DFT results

Q: What does r2SCAN with half a core hole give for an O atom (of a hydroxyl; neighbours Zn at 2.04 Å (which has 6 O), Zn at 2.06 Å (4 O), In at 2.24 Å (6 O); H at 0.975 Å; 0.98 Å from the defect) at interstitial H (charge +1; as a hydroxyl; nearest metals Zn at 2.4 Å, Zn at 2.5 Å, Ga at 2.6 Å, In at 2.8 Å and Zn at 2.8 Å) in amorphous InGaZnO4 (cooled at 270 K/ps) (1 eV broadening, energy scale calibrated to ZnO's measured peak) (remark: such values missed their lab check; a learned potential made the glass; includes a lasting rearrangement of the glass)?
A: The O K-edge absorption onset at a cross section of 0.25 Mb is 534.14 eV, the centroid energy of the O K-edge absorption spectrum between 528 and 548 eV is 540.06 eV, the location of the 1st of 3 maxima in the O K-edge absorption cross-section is 538.1 eV, the O K-edge absorption peak energy (2nd of 3 peaks) is 539.6 eV and the energy of the 3rd of 3 absorption maxima at the oxygen K edge is 543.0 eV.